compound; space group; system; method; remark; conduction-band effective mass [m0]
Zn₃HgS₄; P3m1, #156; +1.12% shear strain between [1-100] and [11-20]; PBEsol; -; 0.12
MgO; -; +2% biaxial strain in the (001) plane; PBE; -; 0.33
Ga2AlP2Sb; Imm2; -; PBEsol; -; 0.16
Zr3SiO8; Amm2; on the lattice of Zr3TiO8; LDA; doubtful; 1.08
ScInN₂; P3m1, #156; -; r2SCAN; -; 0.22
Zn₂MgO₃; C2/m, #12; -; LDA; -; 0.25
Li5AgO2S; P4/mmm; -1.5% uniaxial strain along [100]; PBEsol; doubtful; 0.77
Ti₂PbBaO₆; Pmm2, #25; +3% biaxial strain in the (001) plane; PBEsol; doubtful; 0.70
SnSi₅C₆; Cm, #8; -1.2% biaxial strain in the (001) plane; r2SCAN; -; 0.30
cubic ZrBaO₃; -; at 6 GPa; GLLB-SC; -; 0.57
TiZrBa₂O₆; Pmm2, #25; -0.75% biaxial strain in the (001) plane; AM05; -; 0.67
ZrGeO₄; I-4m2, #119; -; PBEsol+U; -; 0.62
Sr₂OCl₂; Cmmm, #65; -; LDA (VWN); -; 0.52
GeSiO₄; P321, #150; at 6 GPa; r2SCAN; -; 0.54
HfZrGe2O8; P2; +1.12% shear strain between [010] and [001]; PBEsol; -; 0.47
Mo₂W₂S₅Se₃; -; 2D form, +3.6% uniaxial strain in its plane, at right angles to a shortest lattice vector, other dimensions held; PBEsol; -; 0.37